First-principles data

At the PBEsol level, Li₂O₆WZr (space group #146) shows a calculated VBM–CBM gap of 3.2 eV.

At the DD-RSH-CAM with spin-orbit coupling level, Ca₂CdN₂ (space group #139) shows a calculated VBM–CBM gap of 1.2 eV.

According to HSE06, CoF₆Mg (space group #148) has a calculated VBM–CBM gap of 3.1 eV.

At the r2SCANh level, AlCuSe₄Zn₂ (space group #121) shows a calculated VBM–CBM gap of 2.2 eV.